First-principles data

| Compound | Space group | Method | Result |
|---|---|---|---|
| O<sub>5</sub>V<sub>4</sub> | C2/m | r²SCAN+U | max. atomic moment 1.78 Bohr magnetons; magnetisation μ<sub>0M</sub> 0.00 T; energy of the lowest non-ferromagnetic order relative to the ferromagnetic state -255 meV per magnetic atom |
| RbBaNiO3 | Cmce | r²SCAN+U | max. atomic moment 1.81 Bohr magnetons; magnetisation μ<sub>0M</sub> 0.00 T; energy of the lowest non-ferromagnetic order relative to the ferromagnetic state -155 meV per magnetic atom |
| Cl<sub>5</sub>NiTl<sub>3</sub> | Cmcm | r²SCAN+U | max. atomic moment 1.65 Bohr magnetons; magnetisation μ<sub>0M</sub> 0.00 T; energy of the lowest non-ferromagnetic order relative to the ferromagnetic state -7 meV per magnetic atom |
| BaFeSi | P6<sub>3</sub>/mmc | r²SCAN | max. atomic moment 2.94 Bohr magnetons; magnetisation μ<sub>0M</sub> 0.00 T; energy of the lowest non-ferromagnetic order relative to the ferromagnetic state -128 meV per magnetic atom |
| AsIrNaO<sub>6</sub> | P312 | r²SCAN | max. atomic moment 1.01 Bohr magnetons; magnetisation μ<sub>0M</sub> 0.00 T; energy of the lowest non-ferromagnetic order relative to the ferromagnetic state -85 meV per magnetic atom |
| F<sub>12</sub>FeLiNi<sub>4</sub> | I4<sub>1</sub>md | r²SCAN+U | max. atomic moment 4.06 Bohr magnetons; magnetisation μ<sub>0M</sub> 0.00 T; energy of the lowest non-ferromagnetic order relative to the ferromagnetic state -27 meV per magnetic atom |
| BeCeSi<sub>2</sub> | Cmcm | r²SCAN | max. atomic moment 0.70 Bohr magnetons; magnetisation μ<sub>0M</sub> 0.00 T; magnitude of the spin polarisation P at the Fermi energy 0.0 %; energy of the lowest non-ferromagnetic order relative to the ferromagnetic state -4 meV per magnetic atom |
| Al<sub>2</sub>Ti<sub>5</sub> | Cmmm | r²SCAN | max. atomic moment 0.82 Bohr magnetons; magnetisation μ<sub>0M</sub> 0.00 T; magnitude of the spin polarisation P at the Fermi energy 0.0 %; energy of the lowest non-ferromagnetic order relative to the ferromagnetic state -3 meV per magnetic atom |